Simulation summary

We ran r2SCAN on a (100)-oriented surface of yttrium aluminum silicide Y2Al3Si2 (C2/m, monoclinic) (thickness t = 5.0 Å) and found that its mean nearest-neighbour distance is 2.658 Å, its slab thickness d between the centres of the outermost atoms is 3.439 Å and its minimum interatomic distance is 2.416 Å.
We ran r2SCAN on the (11-20) surface of CsHgBiF6 (P312) (9.4 Å film) and found that its mean nearest-neighbour distance is 2.224 Å, its slab thickness d between the centres of the outermost atoms is 8.272 Å and its minimum interatomic distance is 2.003 Å.